DFT results

BaIrGa4 (space group Pmma), (001) surface by r²SCAN → E_vac − E_F 2.35 eV
Ag13Zn2 (space group P-1), (01-1) face by r²SCAN → E_vac − E_F 4.14 eV
delta′-NbN (space group P63/mmc), (20-21) face by r²SCAN → E_vac − E_F 3.67 eV; vs expt.: NbN (phase not stated): work function = 3.92 eV
Ir2ZrAl (space group P4/mmm), (211) face by r²SCAN → E_vac − E_F 4.29 eV
Rh2Ge3Te3 (space group P-1), (100) face by r²SCAN+rVV10 → E_vac − E_F 4.74 eV
CaAcRu2Ge2 (space group Pmma), (001) face by r²SCAN → E_vac − E_F 2.18 eV
PdPtIn2 (space group Cmcm), (010) surface by r²SCAN → E_vac − E_F 4.36 eV
MgSiB2 (space group P42/mmc), (111) surface by r²SCAN → E_vac − E_F 3.94 eV
Hf2AlN MAX phase, (10-11) face by r²SCAN+rVV10 → E_vac − E_F 4.04 eV
ZrPdSb (space group Pnma), (013) face by r²SCAN → E_vac − E_F 3.99 eV
Pr2NiSb2 (space group I-42d), (105) surface, no spin by r²SCAN+rVV10 → E_vac − E_F 3.68 eV
CoAs (space group Pnma), (210) face by r²SCAN → E_vac − E_F 4.99 eV
Co2PdTe6 (space group P-31m), (0001) face, nonmagnetic calculation by r²SCAN+rVV10 → E_vac − E_F 5.04 eV
Nb14CrB30 (space group P6/mmm), (10-12) surface by r²SCAN → E_vac − E_F 4.18 eV
NaLi5Ni6Sn6 (space group P21/m), (001) face, nonmagnetic calculation by r²SCAN → E_vac − E_F 3.53 eV
HfNb8WC8H2 (space group Cm), (010) face by r²SCAN → E_vac − E_F 3.59 eV